[HSE06] ReS8Sn2Ti (C2/m): formation energy = -0.57 eV per atom
[PET-MAD-S 1.6 (machine-learned potential)] F5SrZn (C2/c): formation energy = -2.88 eV per atom
[HSE06] AgPtZn2 (Fm-3m): formation energy = -0.40 eV per atom
[PBEsol] FeMn3B2 (Fmm2): formation energy = -0.45 eV per atom
[HSE06] SSe2TeTi2 (P3m1) (remark: doubtful: it includes the strain energy of another functional's geometry): formation energy = -1.22 eV per atom
[r2SCAN] Ba2CoLi2O2Se2 (I4/mmm) (remark: doubtful: the cell isn't fully relaxed): formation energy = -1.89 eV per atom
[HSE06] AlGa2PSb2 (I-4m2) (remark: doubtful: it includes the strain energy of another functional's geometry): formation energy = -0.28 eV per atom
[PET-OMAD-S (machine-learned potential)] CN3Nb2Ti2 (P4mm): formation energy = -1.41 eV per atom
[AM05] AgF6LiPb (P312): formation energy = -1.87 eV per atom
[optB88-vdW] Br4LiNaSr (Cm): formation energy = -2.16 eV per atom
[HSE06] Hg2S3SeSi (P1): formation energy = -0.44 eV per atom
[optB86b-vdW] RhTa (P2_1/m): formation energy = -0.46 eV per atom
[LDA] N2SiZn (R3m) (remark: doubtful: it includes the strain energy of another functional's geometry): formation energy = -0.79 eV per atom
[PBEsol] Cu2GeS2Se (Imm2): formation energy = -0.33 eV per atom
[LAK] Cl6KPb2Tl (R3) (remark: doubtful: it includes the strain energy of another functional's geometry): formation energy = -1.66 eV per atom
[PBEsol] Bi2Cs3Li3 (R-3m): formation energy = -0.44 eV per atom
[MS-PBEl] AlLa2NiO6 (C2/m) (remark: doubtful: it includes the strain energy of another functional's geometry): formation energy = -2.72 eV per atom
[HSE06] Hf3N4Ti (I4/mmm): formation energy = -1.76 eV per atom
[LDA] AgCu (P6_3/mmc): formation energy = 0.38 eV per atom
[PBEsol] LuPt2Si2 (I4/mmm): formation energy = -1.00 eV per atom
[optB88-vdW] MgPb2I6 (C2/m): formation energy = -1.21 eV per atom
[SCAN+rVV10] HfOTi (P3m1): formation energy = -1.96 eV per atom
[MACE-MPA-0 (machine-learned potential)] AuH2Li (R-3m): formation energy = -0.30 eV per atom
[optB86b-vdW] OSe3Sr4 (R-3m) (remark: doubtful: it includes the strain energy of another functional's geometry): formation energy = -2.24 eV per atom
[PBEsol+SOC] Mg3PbSSe2Te (Cm) (remark: doubtful: it includes the strain energy of another functional's geometry): formation energy = -0.89 eV per atom
[PBEsol] CoNi2Al (R-3m): formation energy = -0.11 eV per atom
[PBEsol] AlCu2GaTe4 (I-4): formation energy = -0.27 eV per atom
[PET-MAD-S 1.6 (machine-learned potential)] PdTa2 (P4/nmm): formation energy = -0.23 eV per atom
[PBEsol] Ba2TiSnS6 (Fm-3m): formation energy = -1.32 eV per atom
[AM05] Cd3SnTe4 (I-42m) (remark: doubtful: it includes the strain energy of another functional's geometry): formation energy = -0.28 eV per atom
[r2SCAN] CrHfN3W (P3m1): formation energy = -0.72 eV per atom
[r²SCAN+D3(BJ)] InGa2AlSb4 (P3m1): formation energy = -0.18 eV per atom